formula	space group	case	functional	remark	strain perpendicular to the (001) plane [%]
rutile TaO2	P42/mnm	+1% biaxial strain in the (001) plane	r2SCAN meta-GGA	-	-0.759
GaRbO<sub>2</sub>	No. 227	(001) in-plane biaxial strain of -2%	DFT (PBEsol)	doubtful	3.375
Ru<sub>2</sub>SrBaO<sub>6</sub>	No. 123	(001) in-plane biaxial strain of -3%	DFT (PBE)	-	2.926
GeSiC2	P-4m2	-1.5% biaxial strain in the (001) plane	DFT (PBE)	-	0.981
Sr<sub>2</sub>AsH	No. 123	(001) in-plane biaxial strain of -3%	DFT (PBE)	-	0.664
WSe<sub>3</sub>	No. 127	(001) in-plane biaxial strain of +1.5%	PBE+D3(BJ)	-	-0.588
LiNa<sub>4</sub>F<sub>5</sub>	No. 139	(001) in-plane biaxial strain of -1%	DFT (PBE)	-	0.541
ZrHfSi<sub>2</sub>O<sub>8</sub>	No. 119	(001) in-plane biaxial strain of -1.5%	DFT (PBEsol)	-	1.025
W3MoO12	P4	+1% biaxial strain in the (001) plane	DFT (PBEsol)	-	-0.240
LuNi2B2C	I4/mmm	-1.5% biaxial strain in the (001) plane	DFT (PBEsol)	-	1.188
In2WO6	P42/mnm	+2% biaxial strain in the (001) plane	DFT (PBE)	-	-1.247
BiFeO3	P4mm	+3% biaxial strain in the (001) plane	rev-vdW-DF2	-	-4.413
LiCaMg2	P4/mmm	+1.2% biaxial strain in the (001) plane	DFT (PBE)	-	-0.795
Al<sub>3</sub>Ga<sub>3</sub>Zr<sub>2</sub>	No. 119	(001) in-plane biaxial strain of +0.8%	DFT (PBEsol)	-	-0.406
rutile MnF2	P42/mnm	+3.6% biaxial strain in the (001) plane	DFT (PBEsol)	not the ground state	-3.179
H<sub>4</sub>Pb<sub>2</sub>CuO<sub>4</sub>Cl<sub>2</sub>	No. 99	(001) in-plane biaxial strain of +2%	DFT (PBEsol)	-	-1.456